| Formula | Symmetry | System | Functional | Result |
|---|---|---|---|---|
| ZrNb3Mn4Si4 | P-62m | - | LDA | bulk elastic modulus 220 GPa |
| Ta2PtTe5 | Cmcm | no spin | r2SCAN+rVV10 | mass density 8.99 g/cm3; energy of cohesion 4.85 eV atom⁻¹; Fermi-level density of states 0.16 per eV per atom |
| hexagonal YMgAuO3 | No. 186 | - | r²SCAN | mass density 6.72 g/cm3; energy relative to competing phases 81 meV per atom; energy of cohesion 5.54 eV atom⁻¹ |
| rhombohedral YNb3O6 | No. 155 | - | r²SCAN | shear modulus of elasticity 99 GPa; Young's modulus E 249 GPa |